Computed values

Formula	Symmetry	System	Method	Calculated band gap [eV]
AuNi2Sn	Cmcm	+2.4% [100] uniaxial strain	GGA-PBEsol	0.00
O3Rb2Sn2	R-3m	in the unit cell of K2Sn2O3	GGA-PBE	0.95